{"compound": "Ruddlesden-Popper Ba₂SnO₄", "space_group": "I4/mmm, tetragonal", "method": "strained cells' stresses (r2SCAN)", "longitudinal modulus M passed to AMSET [GPa]": 185}
{"compound": "hexagonal Mn₅Si₃", "space_group": "P6₃/mcm, hexagonal", "method": "r2SCAN, by a search for non-collinear orders", "net magnetic moment (non-collinear calculation) [μB per formula unit]": 14.02}
{"compound": "cristobalite-type BPO₄", "space_group": "I4̄, tetragonal", "method": "DD-r2SCANH", "DD-r²SCANH Eg(min. direct) − Eg(fundamental) [eV]": 0.26}
{"compound": "HgZnSeS", "space_group": "R3m, rhombohedral", "method": "HSE06", "cell volume per atom [Å3/atom]": 24.5}
{"compound": "Ti₈O₁₃", "space_group": "R3̄, rhombohedral", "method": "r2SCANh", "remark": "without LO-TO splitting", "top zone-centre optical mode [cm^-1]": 752}
{"compound": "CsCuAu₂S₂", "space_group": "C2/m, monoclinic", "method": "DD-r2SCANH with spin-orbit coupling", "DD-r²SCANH Eg(min. direct) − Eg(fundamental) [eV]": 0.38}
{"compound": "fluorite-type SrCl₂", "system": "(331) slab", "method": "r2SCAN", "surface energy σ [J/m2]": 0.29}
{"compound": "Cu₂CdIn₂Se₅", "space_group": "Cm, monoclinic", "system": "temperature: 300", "method": "HSE06", "lattice part of the thermal conductivity parallel to c at 300 K (Boltzmann transport theory, HSE06 hybrid DFT) [W/mK]": 4.24}
{"compound": "Cu₂ZnGeTeS₃", "space_group": "P1, triclinic", "method": "r2SCAN+rVV10", "theoretical density [g/cm3]": 5.02, "signed distance to the hull of all other phases (positive above) [meV per atom]": 48, "atomisation energy per atom [eV/atom]": 3.66}
{"compound": "PN₅S₃F₂", "space_group": "R3m, rhombohedral", "method": "r2SCAN+rVV10", "cell volume per atom [Å3/atom]": 15.5}
{"compound": "CaFe₂O₄", "space_group": "Cmcm, orthorhombic", "method": "r2SCAN", "cell volume per atom [Å3/atom]": 10.6}
{"compound": "LaSeF", "space_group": "P6₃/mmc, hexagonal", "method": "r2SCAN", "cell volume per atom [Å3/atom]": 21.2}